[r2SCAN with HSE06's shift] a-Al₀.₆₅Hf₀.₃Ta₀.₀₅Ox (remark: a learned potential made the glass): calculated Eg (Tauc) = 5.448 eV, refractive index at 633 nm = 1.861
[DFT-r2SCAN] amorphous Ni68Ti12Ta11N9 (remark: a learned potential made the glass): ρ (Kubo-Greenwood, 300 K) = 165 uOhm cm
[r2SCAN with HSE06's shift] amorphous Sb53Se47 (remark: a learned potential made the glass): refractive index at 1550 nm = 4.395
[DFT-r2SCAN] Co–Mo–P amorphous alloy (69 at.% Co, 7 at.% Mo and 24 at.% P) (remark: a learned potential made the glass; this method failed its lab check): vibrational thermal conductivity at 300 K = 0.80 W m-1 K-1
[r2SCAN+rVV10] amorphous Si25Ge22Te53 (remark: a learned potential made the glass): mean Born effective charge of germanium = 1.54 e, mean Born effective charge of silicon = 1.28 e, mean Born effective charge of tellurium = -1.24 e
[DFT-HSE06] amorphous lanthanum-oxygen (40 at.% La and 60 at.% O), Cl dopant on an O site (Cl_{O}), arithmetic mean over sites, Fermi level at EV, with respect to molecular Cl₂ and molecular O₂ (remark: this method failed its lab check; a learned potential made the glass): formation energy E^f[X^q] at q = +1 = -1.52 eV
[DFT-HSE06] a-Si₀.₇₃Ta₀.₂₇Ox (remark: a learned potential made the glass): calculated energy gap including band tails = 5.049 eV
[DFT-HSE06] amorphous lanthanum-aluminum-oxygen (20 at.% La, 20 at.% Al and 60 at.% O), interstitial H (Hᵢ), averaged over sites (remark: this method failed its lab check; a learned potential made the glass): (+1/0) level relative to the valence band maximum = 4.75 eV, (+1/0) level's depth below the conduction band minimum = 0.51 eV, (0/−1) level relative to the valence band maximum = 2.38 eV, (0/−1) level's depth below the conduction band minimum = 2.89 eV, (+1/−1) level relative to the valence band maximum = 3.57 eV, (+1/−1) level's depth below the conduction band minimum = 1.70 eV